First-principles data

Within DFT-r2SCAN, TiZr2Zn3 (P4/mmm) is found to have a lattice constant a of 3.239 Å, a lattice constant c of 9.883 Å, a density of 6.828 g/cm³, a mean distance to the nearest neighbour of 2.787 Å and a mean distance from Ti to its 8 nearest neighbours of 2.710 Å.